compound, system, functional, remark, photon energy at which the O K-edge absorption cross section first reaches 0.25 Mb [eV], absorption-weighted mean photon energy ⟨E⟩ at the O K edge from 528 to 548 eV [eV], "X-ray absorption peak energy E_p (O K edge, 1st of 3 peaks) [eV]", absorption peak position E_peak at the O K edge (peak 2 of 3) [eV], "E_peak (O K-edge absorption, peak 3 of 3) [eV]"
a-InGaZnO4 at a low density of 5.53 g/cm³, "O atom (neighbours Ga at 1.82 Å (which has 4 O), Zn at 1.95 Å (4 O), Ga at 1.96 Å (3 O); 3.04 Å from the defect) at an O vacancy (charge 0; the missing O was bonded to 1 In and 2 Ga; nearest metals Ga at 1.5 Å, In at 1.7 Å, Ga at 2.5 Å, Zn at 3.3 Å and In at 3.4 Å), broadening width 1 eV, energies corrected to reproduce the experimental peak in ZnO", r2SCAN with half a core hole, such values missed their lab check; a learned potential made the glass, 532.20, 539.22, 537.1, 540.8, 545.3
amorphous oxide with a metal composition of In:Ga:Zn = 3:2:1, "O atom (neighbours Ga at 1.86 Å (which has 5 O), Ga at 1.90 Å (5 O), In at 2.27 Å (6 O)), quenched sample no. 8, free of defects, convolved with a 1 eV broadening function, energies calibrated on the observed peak of ZnO", r2SCAN with a full core hole, such values missed their lab check; a learned potential made the glass, 531.78, 538.95, 533.8, 535.7, 537.6